Relaxed structures from a DFT study of Cd on Ga's site next to In on Ga's site in GaN (P63mc)

They can include metastable forms, forms that only their symmetry keeps from distorting, and reference structures, such as a clean host or a free molecule. Many lattices were held, and may come from another functional. Learned potentials proposed many of the starting structures, and made any amorphous part.

A supercell with the defect (1 Cd, 76 Ga, 1 In and 78 N atoms, net moment 1 μB), relaxed in HSE06:
156
Lattice="11.1438 -2.7574 5.1846 -1.592 -8.2721 10.3692 6.3679 -5.5148 -10.3692" pbc="T T T"
N 7.961 -6.464 -8.383
Ga 6.359 -7.361 -7.767
N 6.361 -7.352 -5.818
N 9.54 -7.357 -5.817
N 12.682 -7.359 -5.828
N 4.77 -4.606 -5.806
Ga 6.375 -9.192 -5.19
Ga 4.771 -6.447 -5.174
Ga 7.955 -6.445 -5.175
Ga 11.122 -6.434 -5.18
N 6.385 -9.187 -3.243
N 9.575 -9.166 -3.231
N 12.741 -9.187 -3.237
N 15.916 -9.202 -3.235
N 4.779 -6.445 -3.226
N 7.963 -6.43 -3.227
N 11.144 -6.426 -3.23
N 3.197 -3.709 -3.232
N 6.37 -3.679 -3.235
Ga 7.99 -10.079 -2.592
Ga 11.153 -10.107 -2.596
Ga 14.322 -10.118 -2.599
Ga 4.749 -10.039 -2.611
Ga 6.375 -7.352 -2.588
Ga 12.727 -7.353 -2.595
Ga 15.867 -7.39 -2.569
Ga 9.558 -7.341 -2.588
Ga 4.787 -4.611 -2.592
Ga 7.963 -4.593 -2.594
N 4.775 -9.891 -0.697
N 11.138 -4.602 -0.654
N 7.968 -10.111 -0.634
N 11.149 -10.107 -0.641
N 14.324 -10.103 -0.647
N 9.556 -7.35 -0.637
N 3.16 -7.305 -0.638
N 6.394 -7.317 -0.64
N 12.735 -7.349 -0.641
N 4.788 -4.602 -0.642
N 7.966 -4.584 -0.644
N 3.206 -1.876 -0.64
N 6.54 -12.967 -0.502
Cd 4.735 -11.926 -0.029
Ga 8.031 -11.942 0.042
Ga 11.171 -11.944 0.003
Ga 14.328 -11.938 -0.009
Ga 6.384 -9.155 -0.009
Ga 9.558 -9.187 0.001
Ga 12.735 -9.186 -0.002
Ga 4.782 -6.436 -0.008
Ga 7.973 -6.416 -0.001
Ga 11.143 -6.435 0
Ga 14.323 -6.436 0.005
Ga 3.197 -3.699 -0.002
Ga 6.372 -3.676 -0.002
Ga 1.617 -0.983 0.039
N 14.296 -11.911 1.934
N 3.184 -9.187 1.947
N 12.725 -9.183 1.949
N 4.779 -6.439 1.948
N 9.55 -3.688 1.938
N 9.533 -14.704 1.951
N 7.984 -11.944 1.991
N 11.144 -11.942 1.956
N 6.375 -9.189 1.954
N 9.547 -9.197 1.955
N 11.13 -6.46 1.952
N 1.585 -6.431 1.961
N 7.962 -6.436 1.952
N 3.19 -3.687 1.951
N 6.365 -3.679 1.951
N 4.785 -11.957 2.216
Ga 6.428 -12.907 2.62
Ga 9.571 -12.872 2.606
Ga 12.733 -12.863 2.588
Ga 4.779 -10.051 2.617
Ga 7.962 -10.107 2.606
Ga 11.141 -10.108 2.593
Ga 14.312 -10.091 2.596
Ga 9.544 -7.365 2.593
Ga 12.73 -7.354 2.592
Ga 3.184 -7.347 2.582
Ga 6.372 -7.348 2.588
Ga 1.593 -4.59 2.584
Ga 4.779 -4.604 2.59
Ga 7.956 -4.6 2.591
Ga 11.125 -4.631 2.589
Ga 3.189 -1.858 2.604
Ga 6.343 -1.84 2.59
N 14.134 -15.73 4.486
N 12.732 -12.865 4.546
N 1.604 -10.12 4.532
N 11.139 -10.108 4.548
N 3.194 -7.359 4.531
N 6.364 -7.367 4.541
N 9.549 -7.361 4.547
N 12.729 -7.342 4.547
N 1.597 -4.583 4.53
N 4.77 -4.604 4.543
N 7.932 -4.635 4.541
N 11.141 -4.596 4.547
N 6.38 -12.876 4.57
N 9.556 -12.867 4.557
N 4.774 -10.107 4.565
N 7.959 -10.109 4.557
Ga 12.683 -14.715 5.171
Ga 4.778 -11.954 5.182
Ga 7.969 -11.945 5.191
Ga 11.146 -11.944 5.188
Ga 14.313 -11.903 5.171
Ga 3.175 -9.186 5.189
Ga 6.371 -9.191 5.194
Ga 9.553 -9.193 5.191
Ga 12.719 -9.173 5.189
Ga 7.952 -6.452 5.181
Ga 1.619 -6.417 5.157
Ga 4.782 -6.437 5.18
Ga 11.136 -6.433 5.182
Ga 3.188 -3.677 5.186
Ga 6.362 -3.681 5.176
Ga 9.52 -3.705 5.172
N 12.729 -14.708 7.133
N 7.962 -11.946 7.139
N 11.149 -11.944 7.145
N 3.181 -9.19 7.142
N 6.367 -9.193 7.141
N 9.554 -9.193 7.146
N 1.728 -6.359 7.088
N 4.812 -6.429 7.131
N 7.969 -6.439 7.134
N 11.144 -6.434 7.134
Ga 9.553 -12.866 7.769
Ga 12.742 -12.871 7.766
Ga 1.607 -10.153 7.779
Ga 4.775 -10.114 7.774
Ga 7.958 -10.111 7.775
Ga 11.143 -10.109 7.792
In 0.006 -7.354 7.77
Ga 6.384 -7.354 7.775
Ga 9.557 -7.352 7.772
Ga 3.232 -7.344 7.778
N 4.773 -10.114 9.723
N 7.951 -10.109 9.722
N 3.232 -7.354 9.731
N 6.383 -7.352 9.722
N 9.555 -7.339 9.721
N 11.142 -10.108 9.761
Ga 11.144 -11.978 10.341
Ga 7.964 -11.946 10.359
Ga 3.185 -9.193 10.365
Ga 6.357 -9.188 10.358
Ga 9.525 -9.172 10.358
N 11.145 -12.102 12.272
N 6.315 -9.178 12.302
N 9.415 -9.111 12.3
Ga 7.882 -10.117 12.941
